First-principles data

vdW-DF-C09 gives a (101)-oriented surface of Ag3Cu in P4/nmm, #129 (8.4-Å-thick slab) a DOS within ~0.2 eV of E_F of 0.350 states/eV per atom.